Relaxed structures from a DFT study of the aqueous cleavage of the Si-Si bond of SiH(OH)2-SiH3 (a cluster model of silicon) by water (helped by H3PO4); 3 further explicit waters

They can include metastable forms and fragments. Learned potentials proposed many of the starting structures.

The reactants' complex (17 H, 10 O, 1 P and 2 Si atoms, singlet), relaxed in B3LYP-D4 in a continuum of water:
30
pbc="F F F"
O 1.877 0.11 -0.485
Si 2.103 0.595 1.085
O 0.655 0.982 1.795
Si 3.152 -1.13 2.293
O -0.905 -1.226 1.798
O -1.438 -1.57 -3.149
P -1.411 -0.738 -1.802
O -2.858 -0.812 -1.241
O -1.188 0.772 -2.156
O -0.355 -1.322 -0.924
O -1.386 2.333 0.376
O -3.108 0.284 1.027
O 1.174 1.593 -2.637
H 1.109 -0.498 -0.661
H 2.889 1.847 1.021
H 0.059 0.204 1.96
H 3.361 -0.742 3.714
H 2.306 -2.354 2.26
H 4.474 -1.46 1.697
H -0.705 -2.014 2.326
H -0.72 -1.462 0.859
H -2.064 -1.258 -3.827
H -3.009 -0.352 -0.312
H -0.234 1.073 -2.416
H -0.61 1.967 0.854
H -1.292 1.99 -0.531
H -2.485 -0.289 1.526
H -2.588 1.115 0.881
H 1.621 1.126 -1.888
H 1.575 1.237 -3.445

The products' complex (17 H, 10 O, 1 P and 2 Si atoms, singlet), relaxed in B3LYP-D4 in a continuum of water:
30
pbc="F F F"
O -0.071 1.798 -0.75
Si 0.727 1.777 0.684
O 1.409 0.342 1.016
Si 3.992 0.005 -1.125
O -2.667 1.302 -0.818
O -2.265 -1.129 0.566
P -1.204 -2.119 -0.037
O 0.142 -1.956 0.577
O -1.795 -3.585 0.116
O -1.277 -1.964 -1.581
O -1.827 -0.028 2.808
O -0.34 2.095 1.917
O 0.171 -0.173 -2.643
H -1.068 1.679 -0.756
H 1.796 2.785 0.645
H 1.083 -0.496 -2.722
H 5.142 -0.14 -2.055
H 4.446 -0.289 0.254
H 2.931 -0.95 -1.526
H -2.674 0.436 -0.358
H -3.208 1.887 -0.266
H 3.478 1.392 -1.211
H 0.921 -0.509 0.845
H -1.908 -3.884 1.036
H -1.277 0.761 2.581
H -1.28 -0.563 3.404
H -2.059 -0.733 1.502
H -0.855 2.918 1.898
H -0.676 -1.234 -2.005
H 0.211 0.574 -1.996

An intermediate (17 H, 10 O, 1 P and 2 Si atoms, singlet), relaxed in B3LYP-D4 in a continuum of water:
30
pbc="F F F"
O -1.402 2.51 -0.629
Si 0.099 1.717 -0.47
O 0.315 0.278 -1.336
Si 1.726 2.376 1.116
O -3.336 0.787 -1.686
O -0.552 -2.423 -0.342
P 0.477 -2.602 0.723
O 0.539 -1.396 1.719
O 0.146 -3.896 1.566
O 1.925 -2.85 0.191
O -2.596 -0.848 0.169
O -0.774 0.65 0.91
O 2.804 -0.88 -1.202
H -1.354 3.248 -1.257
H 0.775 2.525 -1.585
H 1.968 -0.365 -1.329
H 2.995 1.648 0.804
H 2.039 3.828 0.961
H 1.446 2.139 2.562
H -2.688 1.472 -1.389
H -3.084 0.574 -2.598
H -0.107 -0.543 -1.021
H 0.021 -0.547 1.438
H 0.783 -4.126 2.266
H -1.986 -1.588 -0.127
H -2.957 -0.361 -0.65
H -1.875 -0.147 0.559
H -1.051 1.192 1.665
H 3.38 -0.301 -0.677
H 2.324 -2.069 -0.35
